Calculated properties

Calculations on *SiHCH₃ → *SiCH₃ + *H over Mo(110) with r²SCAN+rVV10//rev-vdW-DF2 (remark: not checked against measurements) yield a reaction energy (each species adsorbed separately) of -0.43 eV.
Calculations on *CH₂CH → *C₂H₂ + *H over Ru(0001) with optB88-vdW//rev-vdW-DF2 (remark: not checked against measurements) yield a reaction energy (each species adsorbed separately) of -0.45 eV.